Simulation summary

We ran r2SCAN with HSE06 band edges on Ge on the Cd site (GeCd) in chalcopyrite CdGeP2 (I-42d, tetragonal) (at the defect's most favorable μ limit) and found that its formation energy (EF = Eg/2) is 1.15 eV.
We ran r2SCAN with HSE06 band edges on Ge on Sn's site in SnGeO4 (I41md) (in the growth that favours it most) and found that its formation energy (EF = Eg/2) is -0.07 eV.
We ran r2SCAN+rVV10 with HSE06 band edges on a N atom occupying a S lattice site (NS) in orthorhombic BaLaAuSeS2 (Cmcm, orthorhombic) (at the defect's most favorable μ limit) (remark: further charges may be stable) and found that its formation energy (EF = Eg/2) is 3.63 eV.
When H at an interstitial site (H_i) in defect chalcopyrite ZnAl2Se4 (at the defect's most favorable μ limit) is calculated with r2SCAN with HSE06 band edges, the formation energy (EF = Eg/2) is 1.66 eV.
When Nd on Cu's site in Cu2MgSnTe4 (I-4) (site 2c at 0 0.5 0.25, in the growth that favours it most) is calculated with r2SCAN+rVV10 with HSE06 band edges (remark: further charges may be stable), the formation energy (EF = Eg/2) is 2.36 eV.
When a Ca vacancy (VCa) in rhombohedral CaZr(SO4)3 (R3c, rhombohedral) (at the defect's most favorable μ limit) is calculated with r2SCAN with HSE06 band edges, the formation energy (EF = Eg/2) is 1.90 eV.
When Cl on O's site in BaAu2O4 (I41/a) (in equilibrium with the phases into which the crystal would decompose) is calculated with r2SCAN with HSE06 band edges (remark: further charges may be stable), the formation energy (EF = Eg/2) is 2.89 eV.
When an Al atom occupying a Mg lattice site (AlMg) in B1 MgS (at the defect's most favorable μ limit) is calculated with r2SCAN with HSE06 band edges (remark: further charges may be stable), the formation energy (EF = Eg/2) is 0.07 eV.